{"compound": "monoclinic hafnium(IV) oxide", "space_group": "P2_1/c", "system": "Fe in an interstitial position (Fe_i), charge 0, spin 1, about C1 symmetry, nucleus: Hf with 7 O at 2.10 to 2.24 Å and 1 Fe at 2.73 Å, 2.73 Å from the atom with the most spin", "method": "r²SCAN on HSE06 geometries", "remark": "hardly checked against measurements for such a metal; the orbital term is left out, and may be large; the isotropic part lacks core polarization", "A_iso(¹⁷⁷Hf) [MHz]": -1.10, "dipolar ¹⁷⁷Hf hyperfine coupling constant T (A∥ = a_iso + 2T) [MHz]": -1.56}